| compound | space group | system | method | remark | formation energy per atom [eV atom⁻¹] | observed |
|---|---|---|---|---|---|---|
| Ta2Ni3P4 | Cmce | - | PBE | - | -0.4 | - |
| YScAlN₃ | C2/c | - | PW91 | doubtful: it includes the strain energy of another functional's geometry | -1.7 | - |
| TlInTe₅ | I4̄ | I-4 order with 33% unlike pairs | PBE+D3(BJ) | - | -0.2 | - |
| Si2N2O | Cmc21 | - | SevenNet-0+D3(BJ) (machine-learned potential) | - | -1.8 | formation enthalpy = -887.5 kJ/mol (sinoite, 298.15 K) |